DFT results

Formula, Space group, Theory, Bulk modulus B0 [GPa]
In2Ga4AlP7, "Imm2, orthorhombic", PET-OMat-S+D3(BJ) (machine-learned potential), 77